{"compound": "tetragonal Ga1 Mg3 Y4", "space_group": "P4/mmm", "method": "DFT-r2SCAN", "shear elastic modulus [GPa]": 30.1, "modulus of elasticity in tension [GPa]": 75.0, "Poisson's ratio ν": 0.25, "crystal density [g cm⁻³]": 3.93, "K [GPa]": 49.1, "universal anisotropy index A^U": 2.2}
{"compound": "rhombohedral Co8 Ga3 Ge1 Ti4", "space_group": "R-3m", "method": "DFT-r2SCAN", "Ti-3d N(EF) per eV per Ti atom": 0.33, "Co-3d N(EF) per eV per Co atom": 0.33, "Ga-4s N(EF) per eV per Ga atom": 0.013, "Ga-4p N(EF) per eV per Ga atom": 0.20, "Ge-4s N(EF) per eV per Ge atom": 0.011, "Ge-4p N(EF) per eV per Ge atom": 0.15}